## CaSc2AlO in P4/mmm
SCAN+rVV10 results
V/N: 18.2 A^3/atom

## AlGa2In3As6 in Pmm2
DFT (r2SCAN) results
remark: without LO-TO splitting
maximum zone-center phonon frequency (no LO-TO splitting): 363 1/cm

## AgNi4Zr in F-43m
MVS results
mean density of states in a window of roughly ±0.2 eV centred on EF: 0.680 states/eV per atom

## Zr3Te2Se in R32
DFT (r2SCAN) results
V/N: 22.9 A^3/atom

## Bi2Sb2STe5 in R3m
r2SCAN+SOC results
remark: doubtful: it includes the strain energy of another functional's geometry
heat of formation: -0.15 eV per atom

## PbIn2CaI5Br in P1
DFT (r2SCAN) results
average nearest-neighbor distance around I (CN = 4): 3.346 Å

## In2YRbF6 in R3
DFT-PBEsol results
average nearest-neighbor distance: 2.289 Å
unit cell dimension a: 6.702 Å
mean distance between the F site and its first-shell neighbors: 2.180 Å

## HfSn2S6 in R-3
DD-r2SCANH results
calculated E_gap: 1.82 eV

## ZnPdAu2 in P4/mmm
MACE-MPA-0 (machine-learned potential) results
lowest zone-center optical phonon frequency (negative if imaginary): 67.59 1/cm

## Zr2VS2Se4 in P3m1
PBEsol+DMFT results
maximum long-time d-shell magnetic moment in the paramagnetic phase: 1.202 μ_B
maximum short-time (τ = 0) d-shell moment: 2.033 μ_B
quasiparticle mass enhancement: 2.135

## MnNiO2 in Cmmm
N12 results
V/N: 9.2 A^3/atom

## TiWMoIr in F-43m
PET-OMat-S (machine-learned potential) results
V/N: 15.4 A^3/atom